Calculated properties

According to r²SCAN+rVV10, wz-AlN containing substitutional C and O at anion-site fractions of 2.08% and 2.08%, respectively (σ = 0, Al$_{48}$CN$_{46}$O supercell, monodomain) (remark: not checked against measurements) has a piezoelectric tensor element e33 of 1.36 C/m², a piezoelectric tensor element e31 of -0.62 C/m², a piezoelectric tensor element e15 of -0.30 C/m² and a substrate-clamped piezoelectric coefficient (e$_{31}$,f) of -1.01 C/m².
According to optB86b-vdW on r²SCAN geometries, Li solute in NiSi (space group Pnma) (rich conditions defined by equilibrium with the elemental solids or by vacancy formation energies falling to zero, other intermetallic or compound phases disregarded) (remark: not checked against measurements) has an equilibrium activation energy for diffusion by the interstitial mechanism, relative to its most stable site (Ni-rich limit) of 3.33 eV and an equilibrium activation energy for diffusion by the interstitial mechanism, relative to its most stable site (Si-rich limit) of 2.35 eV.
At the scalar-relativistic r²SCAN level, an isolated pair of neutral Xe and Tl atoms (lowest electronic state found, positive if the Tl end is positive) shows a dipole moment function μ(R) at R = 0.9 Å of -1.21 D, a dipole moment function μ(R) at R = 1 Å of -1.42 D, a dipole moment function μ(R) at R = 1.1 Å of -2.84 D, a dipole moment function μ(R) at R = 1.2 Å of -3.44 D, a dipole moment function μ(R) at R = 1.3 Å of -3.73 D and a dipole moment function μ(R) at R = 1.4 Å of -3.92 D.
At the ωB97M(2)//PBE0-D3(BJ) level, the gas-phase reaction SiHCl3 + H2O → SiHCl2(OH) + HCl (remark: not checked against measurements; the barrier from the reactants' complex may be much higher) shows a single-step enthalpy of the transition state relative to separated reactants at 298 K of 76.5 kJ/mol.
At the r²SCAN+rVV10 level, a slab model of the monoclinic Hf$_{0.5}$Zr$_{0.5}$O$_{2}$ (011) surface (P21/c, free-standing, 6 cation layers) (bare, with alternating planes of hafnium and zirconium) (remark: not checked against measurements) shows an average cation Bader charge in cation layer 1 from the surface (averaged over both surfaces) of 2.59 e, an average cation Bader charge in cation layer 2 from the surface (averaged over both surfaces) of 2.65 e and an average cation Bader charge in cation layer 3 from the surface (averaged over both surfaces) of 2.66 e.
At the HSE06 level, wurtzite ZnO with Mg on 50% of the cation sites (stress-free, one quasi-random Zn24Mg24O48 cell) (remark: the same calculation in r2SCAN+rVV10 missed its lab check) shows an electronic dielectric constant in the basal plane of 3.17 and a high-frequency dielectric constant parallel to the c axis of 3.22.
At the r²SCAN+rVV10 level, N$_{2}$O on mono-H-terminated Si(100)-(2×1), both dimer atoms carrying one H each (adsorbed as the whole molecule, 0.85 per square nanometre) (remark: at best metastable, as a reacted form is lower in r2SCAN+rVV10) shows a total Bader charge summed over the adsorbate atoms, net of nuclear charge of -0.03 e and a ΔE$_{vac}$ on adsorption of 0.04 eV.
At the r²SCAN+rVV10 level, the reaction HfCp2Cl2 → Hf(C5H5)2Cl* + Cl* (HfCp2Cl2 = dichlorobis(cyclopentadienyl)hafnium) at a full inhibitor layer of acetylacetone (enol) (bound by Hacac → C5H7O2* + ½ H2; 2.7 per nm²), less one molecule per cell, on clean (111) facet of Cu (simulation cell cross-section 1.48 nm²) (remark: not checked against measurements; the inhibitors move aside, over an unknown barrier) shows an adsorbed-product state energy with respect to the isolated reactants of -0.53 eV.
According to r²SCAN on HSE06 geometries, $\mathrm{F_{i}}$ in ZnGaInO$_{4}$ (space group P2/m) (Ga and Zn ordered in rows, charge +2, spin 3/2, about Cs symmetry, nucleus: Ga with 5 O at 1.89 to 2.10 Å, 1.9 Å from the atom with the most spin) has a ⁶⁹Ga nuclear quadrupole coupling eQV_zz/h of 9.00 MHz and a N↑ − N↓ in the atom's Voronoi cell of -0.011 electrons.
At the scalar-relativistic MP2 level, the isolated neutral F–Mo diatomic system (zero of energy at infinitely separated atoms, lowest electronic state obtained) (remark: not checked against measurements) shows an E$_{int}$ at R = 0.3 Å of 2942.5 eV, an E$_{int}$ at R = 0.35 Å of 1999.4 eV, an E$_{int}$ at R = 0.4 Å of 1412.9 eV, an E$_{int}$ at R = 0.45 Å of 1031.2 eV, an E$_{int}$ at R = 0.5 Å of 767.0 eV and an E$_{int}$ at R = 0.6 Å of 424.6 eV.
According to LAK on r²SCAN geometries, an H atom (of a hydroxyl; nearest O at 0.987 and 1.75 Å; its O has Zn at 2.01 Å (which has 4 O), Ga at 2.04 Å (5 O), Zn at 2.23 Å (5 O)) at interstitial H (charge +1; as a hydroxyl; nearest metals In at 2.5 Å, Zn at 2.5 Å, Zn at 2.5 Å, Ga at 2.7 Å and Ga at 3.0 Å) in amorphous multicomponent oxide with In, Ga and Zn cations in a mole ratio of 3:1:2 (remark: such values missed their lab check, which had only other elements; a learned potential made the glass) has a NQCC C_Q for ²H of 0.223 MHz and a quadrupolar asymmetry parameter η$_{Q}$ of 0.10.
At the r2SCAN level, $\mathrm{P_{N}}$-$\mathrm{Ga_{i}}$ in hexagonal GaN (charge state +3) shows a q$_{Bader}$(Ga) for one atom 3.0 Å from the defect center (higher of 2 distinct values at this distance) of 1.58 e, a QTAIM charge of a single N atom 3.1 Å away from the defect centre of -1.63 e, a QTAIM charge of a single Ga atom 3.3 Å away from the defect centre of 1.50 e, a q$_{Bader}$(Ga) averaged over 2 atoms 3.6 Å from the defect center of 1.59 e and a QTAIM charge of a single N atom 4.5 Å away from the defect centre of -1.59 e.
At the PBE0-D3(BJ) level, the gas-phase reaction InMe2Et → InMe2 + Et shows an initial-state In-C bond length for the ligand that is lost of 2.176 Å, a total Wiberg-Mayer bond order to the dissociating ligand of 0.83, a relaxed force constant (1/compliance constant) of the scissile bond of 177 N/m, a QTAIM charge of the leaving ligand in the reactant of -0.39 e and a ΔE$_{elec}$ for dissociation into unrelaxed fragments of 279 kJ/mol.
At the transition-state theory with Eckart tunneling on PW6B95-D3(BJ)//ωB97X-D3(BJ) level, the gas-phase reaction MoO2Br2 + SiH(OSiH3)3 → MoH(O)(OSi(OSiH3)3)Br2 (second reactant: a molecular model of a hydride; surface modeled: silica) (remark: not checked against measurements) shows a log10 k at 100 °C (high-pressure limit, k in cm³ molecule⁻¹ s⁻¹) of -24.6, a log10 k at 200 °C (high-pressure limit, k in cm³ molecule⁻¹ s⁻¹) of -22.9, a log10 k at 300 °C (high-pressure limit, k in cm³ molecule⁻¹ s⁻¹) of -21.7 and a log10 k at 400 °C (high-pressure limit, k in cm³ molecule⁻¹ s⁻¹) of -20.9.
At the r²SCAN+rVV10 level, monoclinic (P21/c) ZrO2 with Ca on 9.38% of the cation sites and compensating vacancies on 4.69% of the O sites (stress-free, one quasi-random Zr29Ca3O61 cell) (remark: not checked against measurements) shows a mean optical dielectric constant of 4.66.
At the r²SCAN+rVV10 level, isolated V atom on substrate-free 1H-WS$_{2}$ single layer with a same-side S vacancy pair on nearest-neighbour sites of the upper face (at the energy maximum along the penetration reaction coordinate) shows a ΔE$_{def}$(sheet) of 5.63 eV.
According to r2SCAN, an O atom (bonded to 2 In and 1 Ga; 3.24 Å from the defect) at interstitial H (charge -1; as H on metal; nearest metals Ga at 1.8 Å, Zn at 1.9 Å, In at 2.0 Å, Ga at 3.3 Å and Zn at 3.7 Å) in amorphous In-Ga-Zn oxide (In:Ga:Zn = 2:2:1) (remark: not checked against measurements; a learned potential made the glass; usually not the lowest form at this charge; without the cell's charged background, about 0.2 eV higher per unit of positive charge; with the core hole its sign may differ) has an O 1s binding energy shift without final-state effects, relative to the O average in the defect-free film of -0.68 eV and an initial-state contribution to the O 1s binding energy shift, referenced to the same atom with no defect present of -0.03 eV.
At the r2SCAN level, O diffusion along the Σ5 (001) twist grain boundary in fcc Rh (remark: this method missed its lab check) shows an E$_{a}$ along [310], with any defect formation energy included of 1.21 eV, an E$_{a}$ along [-130], with any defect formation energy included of 1.21 eV, a change in diffusion activation energy from bulk to boundary (direction of lowest activation energy) of -0.32 eV and a Q$_{gb}$,min − Q$_{bulk}$ + E$_{seg}$ of -1.66 eV.
At the ωB97M-V//PBE0-D3(BJ) level, the gas-phase reaction Al(N(CH3)2)(CH3)2 → AlH(CH3)2 + CH3NCH2 (remark: this method missed its lab check on main-group barriers; the saddle lies below the separated products) shows an activation enthalpy at 298 K (one step) of 163.7 kJ/mol.
At the r2SCAN level, V_O near the orthorhombic Hf$_{0.5}$Zr$_{0.5}$O$_{2}$(100)/amorphous SiO$_{2}$ interface (in orthorhombic Hf$_{0.5}$Zr$_{0.5}$O$_{2}$, 0.7 Å from interface 1) (remark: one site in one model; the same calculation in HSE06 missed its lab check) shows an E$_{t}$ − E$_{V}$ (+2/+1, o-Hf$_{0.5}$Zr$_{0.5}$O$_{2}$) of 3.58 eV and an E$_{t}$ − E$_{V}$ (+1/0, o-Hf$_{0.5}$Zr$_{0.5}$O$_{2}$) of 4.11 eV.
At the HSE06 level, $\mathrm{P_{Ti}}$ in cubic TiSrO$_{3}$ (space group Pm-3m) (remark: this method missed its lab check) shows a q$_{max}$ (stable charge states) of 1 e and a lowest thermodynamically stable charge state of 0.00 e.
At the r2SCAN level, a free-standing 1.12 nm thick (101) film of CuAl2 (space group I4/mcm) (18 atomic layers, both faces Al-terminated and cut 0.34 Å above the next Cu layer) (remark: this method missed its lab check on elements' work functions; partly reconstructed from the ideal cut) shows a work function of 4.54 eV.
At the optB88-vdW//rev-vdW-DF2 level, the reaction IrCl(CO)3(g) + SiHCl3(g) + 3/2 H2(g) → IrSi(s) + 3 CO(g) + 4 HCl(g) (remark: this method missed its lab check, putting depositions too far uphill) shows a reaction energy without zero-point or thermal corrections of 3.07 eV, a Gibbs reaction energy at 200 °C, all gases at 1 bar each of 0.61 eV, a Gibbs reaction energy at 300 °C, all gases at 1 bar each of 0.14 eV and a Gibbs reaction energy at 400 °C, all gases at 1 bar each of -0.33 eV.
At the PBEsol level, rutile-structured TiO$_{2}$ with Al-for-Ti and F-for-O substitutions (1 and 1, respectively, per 8-f.u. supercell) (lowest-energy configuration found, (110) film epitaxially strained to SnO$_{2}$, space group P1, axes of the ideal rutile cell with a ≤ b) (remark: not checked against measurements; undoped rutile TiO2 comes out much too soft; includes local shifts around the defects) shows a site-averaged Ti polar displacement δ$_{a}$ of 0.068 Å, a mean polar off-centring of titanium along the b axis of 0.029 Å and an average c-axis polar displacement of titanium atoms of 0.087 Å.
According to r²SCAN+rVV10//PBE0-D3(BJ), the gas-phase reaction Al(CH3CH2CH2CH2)(CH3)2 → Al(C2H4)(CH3)2 + C2H5 (remark: not checked against measurements) has a molar reaction enthalpy at 298 K of 276.4 kJ/mol.
According to rev-vdW-DF2, H atom transfer from adsorbed CH$_{3}$N(CH$_{3}$)CH$_{2}$CHNCH$_{3}$ to the Si-terminated CoSi$_{2}$(111) surface, leaving CH$_{3}$N(CH$_{3}$)CH$_{2}$CNCH$_{3}$* (remark: not checked against measurements) has a ΔE of reaction with adsorbates at infinite separation of -0.23 eV.
At the transition-state theory on r²SCAN+rVV10 level, the reaction O-WF5* + SiH4 → O-WHF4* + SiH3F (ligand swap with a co-reactant; following O-H* + WF6 → O-WF5* + HF; the grafted W is bonded to one O of the surface) on hydroxylated α-cristobalite SiO$_{2}$(101) with 4.9 single silanols per nm² (periodic surface cell, 1.63 nm²) (remark: not checked against measurements) shows a lg(r/s⁻¹) per free surface site, gas → TS, 1 Torr, 100 °C of -9.6, a lg(r/s⁻¹) per free surface site, gas → TS, 1 Torr, 200 °C of -7.2, a lg(r/s⁻¹) per free surface site, gas → TS, 1 Torr, 300 °C of -5.7, a lg(r/s⁻¹) per free surface site, gas → TS, 1 Torr, 400 °C of -4.5, a log₁₀ of the first-order rate constant for reaction from the adsorbed state, in s⁻¹, at 100 °C of -3.6 and a log₁₀ of the first-order rate constant for reaction from the adsorbed state, in s⁻¹, at 200 °C of -0.6.
At the DD-PBE0 level, one added water molecule (whole or as two hydroxyls) in amorphous In-Ga oxide (In:Ga = 1:1) (at a site beside a void where it rests at charge 0 as two hydroxyls, with O bonded to In at 2.16 Å, In at 2.31 Å, In at 2.50 Å, and O bonded to Ga at 1.95 Å, In at 2.35 Å, In at 2.38 Å, Fermi level at the conduction band minimum, against water vapour) (remark: a learned potential made the glass; not checked against measurements, and a related check on crystals missed; without dispersion; one site in one model) shows a formation energy at charge 0 of -0.73 eV.
According to ωB97X-D3(BJ), gaseous HfCl3I⁺ (doublet, cation of: trichloroiodohafnium) has a min. Hf-Cl distance (centre to ligand) of 2.276 Å, a largest Hf–Cl separation between centre and ligand of 2.296 Å, a distance between Hf and I of 2.812 Å, a Cl–Hf–Cl angle of 116 deg, a smallest ∠(Cl–Hf–I) of 84 deg and a ∠(Cl–Hf–I)_max of 110 deg.
According to r²SCAN+rVV10 with PBEsol's Born charges and ε∞, perovskite-type SrHfO$_{3}$ in which barium replaces 4 of the strontium atoms in 8 formula units (one quasi-random cell, stress-free, space group Pmm2, pseudocubic axes a ≤ b ≤ c, single domain at 0 K and fixed strain) (remark: not checked against measurements) has a large-signal permittivity along b over ±1 MV/cm of 36.4, a b-axis polarization induced by an electric field of 1 MV/cm of 3.13 μC/cm2 and an ESD at 1 MV/cm along b of 1.57 J/cm³.
According to B2GP-PLYP-D3(BJ)//ωB97X-D3(BJ), the gas-phase dissociative electron attachment e⁻ + WO2(OH)(OtBu) → WO2(OtBu) + OH⁻ (remark: not checked against measurements) has a minimum energy thermochemically required for the reaction at 0 K of 3.42 eV.
According to RPBE//r²SCAN+rVV10, the reaction Ni* + CH3OH(g) → Ni(OCH3)* + H* (on O) at a top Ni atom (originally bonded to 5 O) on (100)-oriented NiO with a clean surface (1.38 nm^2 surface supercell) (remark: not checked against measurements) has an energy change on ligand uptake of 0.73 eV.